{"compound": "GaAl₂SrGe", "space_group": "Imm2", "method": "r2SCAN-L", "remark": "doubtful: it includes the strain energy of another functional's geometry", "E_form [eV/atom]": -0.33}